Simulation summary

crystal, symmetry, method, electronic DOS in a window of about ±0.4 eV centered on the Fermi energy [states/eV per atom]
TiNbAlC, P-6m2, WC, 0.374